formula & system & theory & remark & result \\
\hline
a 6-atom Ru cluster on α-cristobalite SiO2(101) with 4.9 NH2 per nm² & lowest form found, unreacted with the surface & rev-vdW-DF2 & the same calculation in r2SCAN+rVV10 missed its lab check; may include a change of the surface itself; rests on an intact structure that is metastable against reacting with the surface; the surface is metastable, as it has a lower form & energy to split into adsorbed clusters of 4 and 2 atoms 4.78 eV \\
Cu_6 on bare Ge(100)-p(2×2) featuring buckled surface dimers, no passivation & most stable structure located, not reacted with the substrate & r2SCAN+rVV10 & this method missed its lab check; includes a change of depth between the clusters; rests on an intact structure that is metastable against reacting with the surface & energy to split into adsorbed clusters of 4 and 2 atoms 0.13 eV; energy to split into adsorbed clusters of 3 and 3 atoms 0.54 eV \\
cluster of 6 Mn atoms on Si(111) with each top Si atom bonded to one CH3 & most stable structure located, not reacted with the substrate & rev-vdW-DF2 & the same calculation in r2SCAN+rVV10 missed its lab check; may include a change of the surface itself; includes a change of depth between the clusters; rests on an intact structure that is metastable against reacting with the surface; its magnetic state differs between methods & energy to split into adsorbed clusters of 4 and 2 atoms 1.84 eV \\
supported Pd_6 cluster on θ-TaN(0001) terminated by a complete NH layer at the next N positions & most stable structure located, not reacted with the substrate & PBEsol & the same calculation in r2SCAN+rVV10 missed its lab check; a larger cell may hold a lower, longer shape; rests on an intact structure that is metastable against reacting with the surface; an idealized termination & energy to split into adsorbed clusters of 4 and 2 atoms 2.68 eV \\